Relaxed structures from a DFT study of the etch step (*Ge)3GeBr + H2O(g) → (*Ge)2GeBr(OH) + *GeH (H2O breaking the Ge-Ge back bond) on Ge(111), with one Br on each top Ge atom

They can include metastable forms and reference structures, such as a clean host or a free molecule. Learned potentials proposed many of the starting structures, and made any amorphous part.

A slab (Br9Ge54H11O), relaxed in r2SCAN+rVV10 with the first 27 atoms held:
75
Lattice="11.9997 0 0 -5.9999 10.3921 0 0 0 27.5" pbc="T T F"
H 0 0 6
H 4 0 6
H 8 0 6
H -2 3.464 6
H 2 3.464 6
H 6 3.464 6
H -4 6.928 6
H 0 6.928 6
H 4 6.928 6
Ge 0 0 7.541
Ge 4 0 7.541
Ge 8 0 7.541
Ge -2 3.464 7.541
Ge 2 3.464 7.541
Ge 6 3.464 7.541
Ge -4 6.928 7.541
Ge 0 6.928 7.541
Ge 4 6.928 7.541
Ge 0 2.309 8.358
Ge 4 2.309 8.358
Ge 8 2.309 8.358
Ge -2 5.773 8.358
Ge 2 5.773 8.358
Ge 6 5.773 8.358
Ge -4 9.237 8.358
Ge 0 9.237 8.358
Ge 4 9.237 8.358
Ge 0.002 2.308 10.794
Ge 4.003 2.308 10.795
Ge 8.003 2.308 10.794
Ge -1.997 5.774 10.793
Ge 2.003 5.772 10.794
Ge 6.003 5.772 10.794
Ge -3.998 9.235 10.794
Ge 0.004 9.235 10.794
Ge 4.003 9.236 10.794
Ge 2.004 1.151 11.614
Ge 6.005 1.152 11.614
Ge 10.004 1.152 11.615
Ge 0.003 4.617 11.613
Ge 4.004 4.617 11.615
Ge 8.006 4.617 11.612
Ge -1.995 8.082 11.617
Ge 2.006 8.08 11.617
Ge 6.003 8.079 11.617
Ge 2.004 1.147 14.063
Ge 6.008 1.147 14.063
Ge 10.006 1.15 14.064
Ge 0.003 4.617 14.06
Ge 4.007 4.609 14.066
Ge 8.01 4.616 14.059
Ge -1.994 8.079 14.067
Ge 2.006 8.077 14.067
Ge 6.006 8.076 14.067
Ge -1.992 3.459 14.848
Ge 2.002 3.457 14.838
Ge 6.014 3.456 14.839
Ge 4.007 6.918 14.849
Ge -5.994 10.385 14.85
Ge -1.993 10.389 14.848
Ge 2.01 10.386 14.85
Ge -3.992 6.922 14.851
Ge 0.007 6.923 14.851
Br 1.977 3.467 17.15
Br 6.035 3.477 17.148
Br 4.012 0.002 17.158
Br -1.991 3.461 17.154
Br -3.989 6.924 17.157
Br 0.011 6.925 17.157
Br 4.012 6.934 17.164
Br -5.988 10.388 17.157
Br 2.01 10.39 17.156
H 3.976 4.581 19.075
H 4.017 3.11 19.414
O 4.048 3.979 19.822

A slab (Br9Ge54H11O), relaxed in r2SCAN+rVV10 with the first 27 atoms held:
75
Lattice="11.9997 0 0 -5.9999 10.3921 0 0 0 27.5" pbc="T T F"
H 0 0 6
H 4 0 6
H 8 0 6
H -2 3.464 6
H 2 3.464 6
H 6 3.464 6
H -4 6.928 6
H 0 6.928 6
H 4 6.928 6
Ge 0 0 7.541
Ge 4 0 7.541
Ge 8 0 7.541
Ge -2 3.464 7.541
Ge 2 3.464 7.541
Ge 6 3.464 7.541
Ge -4 6.928 7.541
Ge 0 6.928 7.541
Ge 4 6.928 7.541
Ge 0 2.309 8.358
Ge 4 2.309 8.358
Ge 8 2.309 8.358
Ge -2 5.773 8.358
Ge 2 5.773 8.358
Ge 6 5.773 8.358
Ge -4 9.237 8.358
Ge 0 9.237 8.358
Ge 4 9.237 8.358
Ge 0.003 2.307 10.794
Ge 4.003 2.308 10.794
Ge 8.003 2.308 10.794
Ge -1.997 5.772 10.794
Ge 2.003 5.772 10.795
Ge 6.004 5.772 10.794
Ge -3.996 9.235 10.793
Ge 0.004 9.237 10.794
Ge 4.004 9.236 10.794
Ge 2.005 1.151 11.612
Ge 6.005 1.153 11.616
Ge 10.004 1.152 11.615
Ge 0.004 4.616 11.613
Ge 4.006 4.617 11.616
Ge 8.005 4.616 11.616
Ge -1.994 8.08 11.615
Ge 2.005 8.08 11.614
Ge 6.006 8.08 11.614
Ge 2.005 1.147 14.06
Ge 6.004 1.152 14.066
Ge 10.006 1.15 14.064
Ge 0.001 4.615 14.061
Ge 4.001 4.612 14.067
Ge 8.003 4.614 14.065
Ge -1.994 8.081 14.064
Ge 2.003 8.081 14.064
Ge 6.006 8.078 14.062
Ge -1.995 3.458 14.848
Ge 2 3.455 14.838
Ge -3.991 6.923 14.846
Ge 0.006 6.923 14.845
Ge 4.006 6.923 14.841
Ge -5.993 10.386 14.847
Ge 2.007 10.389 14.848
Ge 6.005 3.46 14.852
Ge -1.993 10.388 14.851
Br 2.021 3.437 17.148
Br 4.017 0 17.156
Br -1.982 3.457 17.155
Br 6.028 3.453 17.164
Br -3.974 6.924 17.152
Br 0.021 6.919 17.154
Br 4.037 6.942 17.157
Br -5.98 10.388 17.154
Br 2.017 10.385 17.155
H 3.964 4.604 18.821
O 3.822 4.549 19.772
H 3.101 5.163 19.933

A slab (Br9Ge54H11O), relaxed in r2SCAN+rVV10 with the first 27 atoms held:
75
Lattice="11.9997 0 0 -5.9999 10.3921 0 0 0 27.5" pbc="T T F"
H 0 0 6
H 4 0 6
H 8 0 6
H -2 3.464 6
H 2 3.464 6
H 6 3.464 6
H -4 6.928 6
H 0 6.928 6
H 4 6.928 6
Ge 0 0 7.541
Ge 4 0 7.541
Ge 8 0 7.541
Ge -2 3.464 7.541
Ge 2 3.464 7.541
Ge 6 3.464 7.541
Ge -4 6.928 7.541
Ge 0 6.928 7.541
Ge 4 6.928 7.541
Ge 0 2.309 8.358
Ge 4 2.309 8.358
Ge 8 2.309 8.358
Ge -2 5.773 8.358
Ge 2 5.773 8.358
Ge 6 5.773 8.358
Ge -4 9.237 8.358
Ge 0 9.237 8.358
Ge 4 9.237 8.358
Ge 3.999 2.212 10.733
Ge 0.001 2.331 10.794
Ge 8.003 2.329 10.794
Ge -1.999 5.788 10.793
Ge 2.031 5.766 10.799
Ge 5.97 5.761 10.799
Ge -4.038 9.2 10.822
Ge 0.04 9.204 10.821
Ge 4.002 9.257 10.814
Ge 4.001 4.484 11.49
Ge 1.988 1.136 11.583
Ge 6.015 1.14 11.582
Ge 10.004 1.182 11.626
Ge 0.01 4.647 11.609
Ge 7.997 4.645 11.61
Ge -1.997 8.093 11.626
Ge 2.06 8.066 11.712
Ge 5.944 8.062 11.714
H 4.021 6.162 13.756
Ge 4.011 4.613 13.896
Ge 2.036 1.27 14.014
Ge 5.979 1.263 14.014
Ge 10.004 1.234 14.077
Ge -0.003 4.703 14.059
Ge 8.015 4.702 14.059
Ge -1.994 8.155 14.08
Ge 2.021 8.183 14.216
Ge 5.996 8.191 14.216
Ge 4.007 0.086 14.829
Ge 7.954 0.149 14.84
Ge 0.061 0.157 14.843
Ge 2.015 3.575 14.799
Ge 6.003 3.566 14.798
Ge -1.993 3.549 14.853
Ge -3.989 7.003 14.893
Ge 0.004 7.004 14.893
Ge 4.011 7.486 15.551
O 4.021 5.752 16
H 4.014 5.62 16.958
Br 4.008 0.047 17.137
Br 0.207 0.39 17.134
Br 7.81 0.394 17.13
Br 5.98 3.541 17.115
Br 2.038 3.55 17.117
Br -1.988 3.607 17.161
Br -4.029 6.988 17.205
Br 0.047 6.992 17.206
Br 4.001 8.16 17.775

A slab (Br9Ge54H11O), relaxed in r2SCAN+rVV10 with the first 27 atoms held:
75
Lattice="11.9997 0 0 -5.9999 10.3921 0 0 0 27.5" pbc="T T F"
H 0 0 6
H 4 0 6
H 8 0 6
H -2 3.464 6
H 2 3.464 6
H 6 3.464 6
H -4 6.928 6
H 0 6.928 6
H 4 6.928 6
Ge 0 0 7.541
Ge 4 0 7.541
Ge 8 0 7.541
Ge -2 3.464 7.541
Ge 2 3.464 7.541
Ge 6 3.464 7.541
Ge -4 6.928 7.541
Ge 0 6.928 7.541
Ge 4 6.928 7.541
Ge 0 2.309 8.358
Ge 4 2.309 8.358
Ge 8 2.309 8.358
Ge -2 5.773 8.358
Ge 2 5.773 8.358
Ge 6 5.773 8.358
Ge -4 9.237 8.358
Ge 0 9.237 8.358
Ge 4 9.237 8.358
Ge -0.075 9.28 10.733
Ge 0.016 2.299 10.793
Ge 8.022 2.298 10.794
Ge 3.995 2.354 10.821
Ge -1.979 5.759 10.794
Ge 2.012 5.798 10.799
Ge 6.021 5.761 10.813
Ge -4.042 9.219 10.821
Ge 3.984 9.214 10.799
Ge 1.895 8.143 11.487
Ge 2.015 1.145 11.626
Ge 10.026 1.132 11.609
Ge 6.001 1.167 11.583
Ge 0.033 4.606 11.61
Ge 8.029 4.601 11.625
Ge -2.01 8.075 11.583
Ge 4.021 4.669 11.709
Ge 5.966 8.039 11.709
H 3.339 7.308 13.762
Ge 1.997 8.084 13.894
Ge 6.088 1.071 14.015
Ge -1.885 8.046 14.015
Ge 2.068 1.116 14.079
Ge 10.083 1.116 14.059
Ge 0.075 4.567 14.059
Ge 8.075 4.575 14.078
Ge 4.104 4.572 14.21
Ge 6.092 8.016 14.21
Ge 6.114 3.336 14.841
Ge -3.834 6.892 14.842
Ge 0.102 6.876 14.801
Ge -1.918 10.344 14.828
Ge 2.096 10.33 14.8
Ge -1.917 3.416 14.852
Ge 2.072 3.42 14.891
Ge -5.926 10.352 14.891
Ge 4.487 6.647 15.525
O 2.991 7.509 16.001
H 2.891 7.568 16.961
Br 6.26 3.073 17.129
Br -3.532 6.897 17.13
Br 0.104 6.9 17.118
Br 2.075 10.314 17.117
Br -1.944 10.36 17.136
Br -1.858 3.382 17.16
Br 2.092 3.457 17.202
Br -5.949 10.314 17.202
Br 5.101 6.292 17.738
